crystal	symmetry	system	theory	result	measured
TiAu$_{2}$	I4/mmm	-	DFT-r2SCAN	largest atomic moment 0.65 μB; magnetisation 0.00 T; size of the spin polarisation at Fermi level 0.00 %; lead of parallel spins over the best other order -18 meV per magnetic atom	-
Mn3O4	Pbcm	-	DFT-r2SCAN	largest atomic moment 4.13 μB; magnetisation 0.00 T; lead of parallel spins over the best other order -60 meV per magnetic atom	Mn3O4 (body-centred tetragonal, I41/amd): saturation magnetisation = 0.274 T (0 K); Mn3O4 (hausmannite, I41/amd): ordered moment = 3.64 μB (for Mn, 4.7 K, octahedral B site)
CuAgAu$_{2}$	P4/mmm	-	DFT-r2SCAN	shear modulus 28 GPa; Young's modulus 80 GPa	-
Zn4SeS3	R3m	-	the RPA on the bulk modulus (on r2SCAN's orbitals)	bulk modulus by the RPA 74.8 GPa	-
Y$_{2}$Hf$_{2}$N$_{3}$ (001) surface	C2/m	-	DFT-r2SCAN	surface energy 1.8 J/m²	-
Cs$_{2}$CdSnTe$_{4}$	I$\bar{4}$2m	-	r2SCAN+rVV10	energy of formation -0.8 eV per atom	-
Li$_{2}$ZrTeO$_{6}$	R3	-	DFT-HSE06	net moment 0.0 μB per atom	-
BaYTl$_{2}$ (110) surface	P4/mmm	-	DFT-r2SCAN	work function 2.9 eV	-
DyFeAl$_{4}$	Pmma	-	DFT-r2SCAN	shear modulus 69 GPa; Young's modulus 167 GPa	-
beta-TeI	-	-	diffusion Monte Carlo on cohesion (with LDA's fixed nodes, against r2SCAN+rVV10)	correction by diffusion Monte Carlo to the cohesive energy -0.23 eV per atom	-
SrSiF$_{6}$	R$\bar{3}$m	-	diffusion Monte Carlo on cohesion (with LDA's fixed nodes, against r2SCAN)	correction by diffusion Monte Carlo to the cohesive energy 0.06 eV per atom	-
Fe$_{3}$B$_{2}$	P4/mbm	spin-restricted	DFT-r2SCAN	energy of formation 0.2 eV per atom	-
Ni$_{4}$Zn	I4/m	-	DFT-r2SCAN	volume 11 Å³ per atom	-
Ti$_{4}$Tc$_{3}$Pt (112) surface	Pmmm	-	DFT-r2SCAN	work function 4.5 eV	-
LaCoSi$_{3}$	I4mm	-	DFT-r2SCAN	energy of formation -0.6 eV per atom	-
spinel CoFe$_{2}$O$_{4}$	Fd$\bar{3}$m	-	DFT-HSE06	theoretical band gap 1.7 eV	-